Simulation summary

Cd$_5$HgSTe$_5$ (space group Pmm2) was studied in PET-OMat-S (machine-learned potential), where its ΔH$_f$ equals -0.42 eV atom⁻¹. Ag$_3$Cu$_5$ (space group P2/m) (biaxial ε$_∥$ = +3%, (001) plane) was studied in EAM (force field), where its ΔE vs. the undeformed cell equals 1.489 meV atom⁻¹ and its mean in-plane stress σ$_∥$ (positive = tensile) equals 0.430 GPa. Within GGA-PBEsol, NbWAl6 (space group Cmmm) is found to have a ΔH$_f$ of -0.27 eV atom⁻¹. Na$_2$ZnBr$_4$ (space group Cmmm) (biaxial ε$_∥$ = +2%, (001) plane) was studied in r²SCAN (remark: doubtful), where its directionally averaged hole effective mass (harmonic mean) equals 1.174 m_e. CCl$_3$F$_3$Ge (space group C2/m) was studied in G0W0+BSE, where its lowest direct exciton binding energy equals 2.879 eV, its energy of the lowest optically active exciton equals 6.220 eV and its refractive index at 589 nm including excitonic effects equals 1.538. ZrPd$_6$Ga (space group Amm2) (biaxial ε$_∥$ = +1.5%, (001) plane) was studied in HISS, where its DOS within ~0.4 eV of E$_F$ equals 0.186 states/eV per atom. Within HSE, YAgSeTe (space group R-3m) (keeping the LaAgSeTe lattice) is found to have a theoretical E$_g$ (direct) of 2.448 eV. Mo$_3$Co$_2$NiSi$_3$ (space group P3m1) (-1% strain applied along the [1-100] axis) was studied in HSE, where its DOS within ~0.2 eV of E$_F$ equals 0.412 states/eV per atom, its ΔE vs. the undeformed cell equals 0.270 meV atom⁻¹ and its σ$_{uniaxial}$ (tensile > 0) equals -0.866 GPa. Within r²SCAN, MnGe (space group P6/mmm) (without spin polarization) is found to have an average volume per atom of 14.1 Å3/atom. Within r2SCAN+D3(BJ), TlGaSTe (space group P3m1) (biaxial ε$_∥$ = +3%, (0001) plane) is found to have an a-axis length of 4.120 Å, a cell length c of 16.27 Å, a ρ$_{calc}$ of 6.025 g/cc, a ⟨d$_{NN}$⟩ of 2.628 Å, a minimum first-shell coordination distance d$_{min}$ of Tl of 2.612 Å and a maximum first-shell Tl–neighbour separation r$_{max}$ of 2.853 Å. B5NPAs3 (space group Imm2) was studied in HSE, where its average volume per atom equals 11.5 Å3/atom. Within rVV10, HfTi$_2$SnS$_8$ (space group P3m1) (under 2 GPa pressure) (remark: doubtful: the gap is so narrow that the bands may be inverted) is found to have a directionally averaged hole effective mass (harmonic mean) of 0.725 m_e. Within HSE12s+SOC, Zr2AuNiCu2In2 (space group P-4m2) is found to have a DOS within ~0.2 eV of E$_F$ of 0.196 states/eV per atom. Within PET-MAD-S 1.6 (machine-learned potential), BaNbP2 (space group R-3m) is found to have an average volume per atom of 22.6 Å3/atom. Zr3MoC4 (space group R-3m) was studied in vdW-DF-cx (remark: doubtful: it includes the strain energy of another functional's geometry), where its ΔH$_f$ equals -0.75 eV atom⁻¹. Mn$_3$Fe$_3$Ga$_2$ (space group Pmmm) was studied in r2SCAN-L, where its reflectance R at λ = 589 nm equals 61.76 %, its n(589 nm) equals 3.120, its extinction coefficient κ (λ = 589 nm) equals 3.958, its n(193 nm) equals 1.484 and its extinction coefficient κ (λ = 193 nm) equals 1.919.